Simulation summary

[PET-OMAD-S (machine-learned potential)] WP2 (space group Cmc21): relative energy vs. the C2/m polymorph = 24.70 meV/atom
[GFN1-xTB (tight binding)] CaIrO3-type Ga2O3 (space group Cmcm): relative energy vs. the C2/m polymorph = 351.9 meV/atom
[TPSS] cubic monostrontium ruthenate (remark: not the ground state; doubtful: it includes the strain energy of another functional's geometry): relative energy vs. the C2/m polymorph = -10.49 meV/atom
[GGA-PBE] hexagonal bismuth(I) iodide (space group P63/mmc) (remark: doubtful: it includes the strain energy of another functional's geometry): relative energy vs. the C2/m polymorph = 710.1 meV/atom